Formula  Space group  System  Theory  Remark  Result
gas-phase reaction ZrPh4 → ZrPh3 + Ph  -  -  r2SCAN-D4//PBE0-D3(BJ)  not checked against measurements  reaction enthalpy for bond cleavage at 298 K 324.5 kJ mol⁻¹
wurtzite GaN with Lu on 8.33% of the cation sites  -  stress-free, one quasi-random Ga44Lu4N48 cell  HSE06 on r2SCAN+rVV10 geometries  this method missed its lab check  calculated E_gap (counting any defect levels) 3.27 eV
clean Si(100)-p(2×2) with buckled dimers  -  Zn atom (in CH3Zn; bonded to C, and to Si of the surface) of reacted ZnMe2 (split into CH3Zn (on Si) and CH3 (on Si)), adsorbed at an areal density of 0.85/nm²  HSE06 ΔSCF on r2SCAN+rVV10 geometries  not checked against measurements; other products may be lower  core-level Zn 2p3/2 binding-energy shift (relative to Zn bonded to 2 C in gaseous ZnMe2) -1.31 eV
uncovered, distorted (100) face of TaN in its cubic phase  -  O atom (bonded to Ta of the surface; one of 2 alike) of reacted O2 (split into 2 × O (on Ta)), adsorbed at an areal density of 0.65/nm²  r2SCAN ΔSCF on r2SCAN+rVV10 geometries  its lab check passed, but had no case like this; the thin slab distorts; the surface is metastable, as it has a lower form; the slab is probably too thin, so it may be 0.4 eV off; other products may be lower  binding energy Eb of the oxygen 1s level with respect to the Fermi energy after calibration to one experimental line 530.04 eV
4H-SiC(0001), with one H on each top Si atom  -  reaction Mo(CO)6 → Mo(CO)5* + CO, 0.98 nm² cell, gas at 10 Pa  transition-state theory on r2SCAN+rVV10  not checked against measurements; on the hexagonally stacked one of this polytype's two terraces  Ea,des of the gaseous product at 250 °C (Arrhenius) 0.06 eV; log₁₀ of the Arrhenius prefactor for desorption of the gaseous reaction product, in s⁻¹, at 250 °C 13.5; 250 °C desorption rate constant of the gaseous product, as log10(k/s⁻¹) 13.0
intermetallic ZrAu4  Pnma  geometry optimized at the r²SCAN level, axis convention b < a < c  HSE06 + Boltzmann transport with a constant relaxation time  the same calculation in r2SCAN missed its lab check on Hall coefficients for a constant mean free path  ordinary Hall coefficient for B ∥ a and ωcτ ≪ 1 at 295 K (RH < 0 for electrons) -6.07 ×10⁻¹⁰ m³/C; initial slope dρ_H/dB of the ordinary Hall resistivity for B ∥ b at 295 K (negative if electron-like) -9.03 ×10⁻¹⁰ m³/C; RH (ordinary, B → 0, B ∥ c, T = 295 K, negative if electron-like) -4.37 ×10⁻¹⁰ m³/C; ordinary RH at 295 K (low-field limit, directional average, negative if electron-like) -6.49 ×10⁻¹⁰ m³/C
five-coordinate site of ScF3(100)  -  reaction Sc* + TMEDA(g) → Sc(TMEDA)* (TMEDA = tetramethylethylenediamine) at a top Sc atom (originally bonded to 5 F), periodic surface cell, 1.62 nm² in area  ωB97M-V//r2SCAN+rVV10  not checked against measurements  ligand uptake energy (negative = exothermic) -2.30 eV
m-phase ZrO2(010) film between TiN(001) contacts with 5.5 added oxygen atoms per square nanometer  -  Zr atom (bonded to 6 O at 2.00 to 2.46 Å and 1 Cl at 2.47 Å; bonded to the added Cl; 3.4 Å into the monoclinic ZrO2(010) from the electrode's outer plane) at Cl on O's site (2.1 Å into the monoclinic ZrO2(010) from the electrode's outer plane) in a stack  DFT-r2SCAN  one small model of the interface  Bader charge on Zr in the ground state 2.63 e; on-site electron population difference, core-hole state minus ground state, in bands within ~1 eV of EF 0.55